DFT results

| Compound | Case | Method | Remark | Stable charge state q at EF = EV (amorphous In2O3) [e] | q at EF = E_CBM of amorphous In2O3 [e] |
|---|---|---|---|---|---|
| near-interfacial V_O defect (neighbor substitution: 2 Hf → 2 Al) in the all-amorphous HfO2/In2O3 heterostructure | 1.0 Å into the amorphous HfO2 from interface 1 | r²SCAN | one site in one model; shallow levels aren't counted | 2 | 0.00 |